| formula | system | theory | remark | ΔE_seg (reference: same defect in bulk MoSi2, negative = segregation favored) [eV] |
|---|---|---|---|---|
| diffusion of the interstitial N along the coincidence interface of tetragonal MoSi2(110) with N-terminated WC-type TaN(0001) | coincidence-site match of 4:9 surface cells, θ = 0.1°, TaN strain 2.8%, 2.5% | r2SCAN | this method missed its lab check; an idealized interface; some host atoms leave their sites in the lowest form | -3.65 |
| diffusion of the Mo self-interstitial along the coincidence interface of tetragonal MoSi2(110) with Ti-terminated TiN(111) | coincidence-site match of 4:9 surface cells, θ = 0.1°, TiN strain 0.9%, 0.6% | RPBE | the same calculation in r2SCAN missed its lab check; an idealized interface; may depend on the cell's width; the defect's lowest form includes an antisite, and might come apart | -2.65 |
| diffusion of the pair of substitutional B and a vacancy on Si sites along the (114)[1-10] symmetric tilt grain boundary in C11b MoSi2 | - | r2SCAN | not checked against measurements | -3.44 |
| diffusion of the pair of substitutional Sb and a vacancy on Si sites along the coincidence interface of tetragonal MoSi2(110) with Si-terminated 3C-SiC(111) | coincidence-site match of 4:9 surface cells, θ = 0.1°, SiC strain -2%, -2.3% | RPBE | the same calculation in r2SCAN missed its lab check; an idealized interface | -1.08 |